Calculations on the (Ti_Hf + H_i) complex in monoclinic HfO2 [P21/c] (μ_tot(q = -1) = 0 μB, μ_tot(q = -2) = 1 μB, q = -1 in a metastable atomic configuration) with DFT (r2SCAN) (remark: one charge is never the lowest (negative U); the pair isn't bound at some charges; from an extrapolated curve; such barriers missed their lab check, and real ones can be far lower) yield a ΔEb for electron capture, q = -1 (classical, from potential energy curves along the configuration coordinate) of 0.01 eV.

Calculations on an In atom (bonded to 6 O; 2.42 Å from the defect) at interstitial H (charge +1; as a hydroxyl; nearest metals In at 2.4 Å, In at 2.6 Å, Ga at 2.8 Å, In at 2.8 Å and In at 3.0 Å) in indium gallium oxide (amorphous, 3 In per 1 Ga) with DFT (r2SCAN) (remark: such values missed their lab check, which had only other elements; a learned potential made the glass; includes a lasting rearrangement of the glass) yield a ¹¹⁵In NQCC (C_Q) of -167 MHz and an asymmetry parameter η of the electric field gradient tensor of 0.15.

Calculations on an O atom (bonded to 3 In; 2.50 Å from the defect) at an O vacancy holding one H (charge -1; as H on metal; the missing O was bonded to 3 In and 1 Ga; nearest metals Ga at 1.7 Å, In at 2.0 Å, In at 2.4 Å, In at 2.7 Å and In at 2.9 Å) in indium gallium oxide (amorphous, 1 In per 1 Ga) with LAK on r²SCAN geometries (remark: such values missed their lab check; a learned potential made the glass; the structure isn't a minimum in HSE06; it may ionize in a larger cell; metals trap two of the electrons, and in HSE06 such forms are almost never as stable as charge +1) yield a nuclear quadrupole coupling constant C_Q of ¹⁷O of 4.97 MHz.

Calculations on the reaction Ru(CH2CHCHCH2)(PhEt)* → Ru(CH2CHCHCH2)* + PhEt* on Ru(0001) precovered with 5.0 O per nm² (1.59 nm² cell, PhEt: ethylbenzene) with harmonic transition-state theory on optB88-vdW//rev-vdW-DF2 (remark: the same calculation in rev-vdW-DF2 missed its lab check on clean surfaces' barriers; may be too fast, as any rise to the separated fragments isn't counted) yield a log₁₀ of the reaction probability per gas-surface collision at 300 °C, without blocking by the layer of 0.0.

Calculations on the Pd_Zr defect in monoclinic ZrO2 [P21/c] (charge +2, spin 1, about C1 symmetry, nucleus: Pd with 6 O at 1.94 to 2.10 Å, part of the defect, 1.99 Å from the atom with the most spin) with PBEsol on HSE06 geometries (remark: transition-metal guests' couplings missed their lab check; a lower, rearranged state exists; the orbital term is left out, and may be large) yield a Pd-105 anisotropic hf coupling b (A_parallel = a_iso + 2b) of 5.56 MHz.

Calculations on S on W's site at the ⟨100⟩ edge dislocation in W [Im-3m] (Burgers vector ⟨100⟩, line along ⟨011⟩, glide plane (011), one defect per 8.9 Å of line) with r²SCAN on PBEsol geometries (remark: this method missed its lab check) yield a binding energy to the dislocation (positive = attractive) of 3.26 eV.

Calculations on the elementary step Si2Cl6* → SiCl2SiCl3* + Cl* on the Si-terminated (10-12) surface of NbSi2 at a preadsorbed Si coverage of 13.7 nm⁻² (slab area 1.53 × 10⁻¹⁴ cm² per cell) with harmonic transition-state theory on RPBE//rev-vdW-DF2 (remark: the layer has a lower arrangement that the search missed; may be too fast, as any rise to the separated fragments isn't counted) yield a log10 of the fraction of gas-phase collisions with the surface that lead to reaction at 300 °C of -13.4.

With DFT (r2SCAN), we obtain for Li on Ga's site in wurtzite GaN [P63mc] (charge -2, C3v symmetry, local vibrational mode: the 6th highest of 7, 2-fold degenerate, in a phonon gap) (remark: its lab check passed, but had no case like this) a harm. freq. of 425 cm⁻¹ and a harmonic frequency with ⁶Li replacing ⁷Li at the defect's Li site of 433 cm⁻¹.

Calculations on Al(CH3CH(CH2)CH3)3* → Al(CH3CH(CH2)CH3)2* + CH3CH(CH2)CH3* on the mixed Al/Sc-terminated (111) surface of Al3Sc with 6.9 Cl/nm² preadsorbed (slab area 2.03 × 10⁻¹⁴ cm² per cell) with rev-vdW-DF2 (remark: the layer rearranges into a higher form than its reference, and a lower one may exist) yield a breaking Al-C bond distance at the TS of 2.31 Å, a magnitude of the TS imaginary frequency with the slab atoms held fixed of 385 cm⁻¹, a net adsorbate charge at the transition state from Bader analysis of 0.19 e and a zero-point energy correction to the forward activation energy of 0.01 eV.

Calculations on a Ga atom (bonded to 4 O; 3.62 Å from the defect) at an O vacancy holding one H (charge -1; as H on metal; the missing O was bonded to 1 Ga and 3 Zn; nearest metals Zn at 1.7 Å, Zn at 1.9 Å, Ga at 2.2 Å, Zn at 2.6 Å and Ga at 3.2 Å) in gallium zinc oxide (amorphous, 1 Ga per 1 Zn) with DFT (r2SCAN) (remark: such values missed their lab check; a learned potential made the glass; metals trap two of the electrons) yield a quadrupole interaction constant C_Q of the ⁷¹Ga nucleus of 16.9 MHz and an asymmetry parameter η of the electric field gradient tensor of 0.33.

With harmonic transition-state theory on RPBE//rev-vdW-DF2, we obtain for the reaction Ti(N(CH3)2)4* → Ti(CH3NCH2)(N(CH3)2)3* + H* on Si-terminated C54-TiSi2(111) precovered with 8.8 Cl per nm² (slab area 1.82 × 10⁻¹⁴ cm² per cell) (remark: the layer has a lower arrangement that the search missed; the surface itself rearranges; the layer rearranges into a higher form than its reference, and a lower one may exist; may include a further rebuilding of the surface; may be too fast, as any rise to the separated fragments isn't counted) a log₁₀ of the reaction probability per gas-surface collision at 300 °C, without blocking by the layer of -40.5.

With binary-encounter-Bethe (BEB) theory on G0W0 levels//ωB97X-D3(BJ), we obtain for gaseous SnOBr (name: bromooxotin) (remark: not checked against measurements) an electron energy E_max at peak ionization cross section of 64 eV.

Calculations on a Ga atom (with a share of the trapped electrons; neighbours O at 1.89, 1.92 and 2.00 Å; nearest metal Zn at 2.60 Å; 1.37 Å from the defect) at an O vacancy holding one H (charge -1; as H on metal; the missing O was bonded to 2 Ga and 1 Zn; nearest metals Ga at 1.4 Å, Zn at 1.9 Å, Ga at 2.3 Å, Ga at 3.0 Å and Zn at 3.4 Å) in amorphous InGaZnO4 with HSE06 on r²SCAN geometries (remark: such values missed their lab check; a learned potential made the glass; it may ionize in a larger cell; metals trap two of the electrons, and in HSE06 such forms are almost never as stable as charge +1) yield a quadrupole interaction constant C_Q of the ⁷¹Ga nucleus of -19.9 MHz and an asymmetry parameter η of the electric field gradient tensor of 0.35.

With rev-vdW-DF2//r²SCAN+rVV10, we obtain for the ligand transfer F* + SiCl3(CH3) → Cl* + SiFCl2(CH3), which hands Cl to a top Li atom (originally bonded to 5 F) on LiF(100) facet (periodic surface cell, 1.18 nm² in area) (remark: not checked against measurements) a reactant adsorption energy before reaction (negative means binding) of -0.30 eV, a reaction energy with products still adsorbed, relative to the separated reactants of 0.59 eV and a reaction energy with the surface in its lowest-energy configuration found, separated reactants to separated products of -0.10 eV.

With HSE06 ΔSCF on r²SCAN geometries, we obtain for the (Al_Y + Al_Y) complex in cubic Y2O3 [Ia-3] (charge 0, on the Y site with 6 O at 2.25 to 2.33 Å and the Y site with 6 O at 2.28 Å, atom: O with 1 Al at 1.86 Å and 2 Y at 2.21 to 2.26 Å, 1.9 Å from the defect) (remark: such values missed their lab check) an O 1s XPS chemical shift relative to the defect-free host of -0.48 eV.

Calculations on the reaction Ge-Ge + HF → Ge-F + H-Ge of one molecule with one Ge-Ge bond in GeSe glass (one typical bond, r = 2.5 Å, attacked Ge with CN_Se = 2 and CN_Ge = 2, leaving Ge with CN_Se = 2 and CN_Ge = 2, leaving-atom angles to the bond 92°/99°/144°) with PBE0-D3(BJ) on r²SCAN+rVV10 geometries (remark: the same calculation in r2SCAN+rVV10 missed its lab check on reaction energies; a learned potential made the glass) yield an E(product) − E(empty glass) − E(free molecule) of 0.53 eV.